Computed values

cyclo-CCCH2CH2CH(O)CH adsorbed on W(110) was studied in rev-vdW-DF2, where its shortest bond from adsorbate O to surface W equals 2.12 Å, its shortest bond from adsorbate C to surface W equals 2.12 Å, its O-C bond length within the adsorbate equals 1.47 Å and its longest C-C bond length within the adsorbate equals 1.56 Å.
Within r2SCAN+rVV10, acetic acid adsorbed on bare monoclinic WO3(001) (coverage 0.92 per nm², intact) is found to have a shortest bond from adsorbate O to surface W of 2.20 Å, a shortest hydrogen bond (O-H···O, from the adsorbate's H to the acceptor) of 1.73 Å, a largest change in C-O bond length on adsorption of -0.050 Å, a largest change in O-H bond length on adsorption of 0.025 Å and a largest change in C-C bond length on adsorption of -0.015 Å.